DFT results

When oxygen-site fluorine neighboring oxygen-site nitrogen in zircon-type HfSiO4 is calculated with r²SCAN (remark: the host may rearrange around F_O–N_O(-2); the host may rearrange around F_O(-1)), the binding energy (positive if they attract) (F_O(-1) + N_O(-1) → F_O–N_O(-2)) is -0.18 eV. We ran HSE on hafnium-site silicon neighboring a vacant hafnium site in ZrHfO4 (Pc, no. 7) (alloy in an ordered configuration) (remark: the host may rearrange around Si_Hf–v_Hf(0); v_Hf(0) can rearrange into a lower defect; the host may rearrange around v_Hf(0); v_Hf can rearrange into a lower defect) and found that its binding energy (positive if they attract) (between neutral defects) is 1.26 eV. We ran r²SCAN on cadmium-site indium neighboring a vacant tellurium site in CdTe and found that its binding energy (positive if they attract) (In_Cd(+1) + v_Te(+2) → In_Cd–v_Te(+3)) is -0.89 eV and its binding energy (positive if they attract) (In_Cd(+1) + v_Te(0) → In_Cd–v_Te(+1)) is 0.53 eV. When a hydrogen interstitial neighboring a hydrogen interstitial in GaP is calculated with HSE, the binding energy (positive if they attract) (Fermi level at the valence band's top) is -0.32 eV, the binding energy (positive if they attract) (Fermi level at mid-gap) is 1.92 eV, the binding energy (positive if they attract) (Fermi level at the conduction band's bottom) is 0.37 eV and the binding energy (positive if they attract) (between neutral defects) is 2.93 eV. We ran HSE on zinc-site lithium neighboring selenium-site nitrogen in ZnSe (remark: the host may rearrange around Li_Zn–N_Se(+1)) and found that its binding energy (positive if they attract) (Li_Zn(-1) + N_Se(-1) + 3 h⁺ → Li_Zn–N_Se(+1)) is 0.71 eV. We ran r²SCAN on carbon-site fluorine neighboring silicon-site phosphorus in 4H-SiC and found that its binding energy (positive if they attract) (F_C(+2) + P_Si(+1) → F_C–P_Si(+3)) is -0.32 eV, its binding energy (positive if they attract) (F_C(+1) + P_Si(+1) → F_C–P_Si(+2)) is 0.40 eV, its binding energy (positive if they attract) (F_C(0) + P_Si(+1) → F_C–P_Si(+1)) is 1.25 eV and its binding energy (positive if they attract) (F_C(-1) + P_Si(+1) → F_C–P_Si(0)) is 1.75 eV. We ran HSE on Si on La's site next to Zr on La's site in hexagonal La2O3 (P-3m1) (remark: the host may rearrange around Si_La–Zr_La(+3)) and found that its binding energy (positive if they attract) (Fermi level at the host's own trapped hole's level) is 0.47 eV. When silicon-site germanium neighboring silicon-site phosphorus in β-Si3N4 (P63/m, no. 176) is calculated with r²SCAN, the binding energy (positive if they attract) (Ge_Si(0) + P_Si(+1) → Ge_Si–P_Si(+1)) is 0.06 eV and the binding energy (positive if they attract) (Ge_Si(0) + P_Si(-1) → Ge_Si–P_Si(-1)) is 0.17 eV.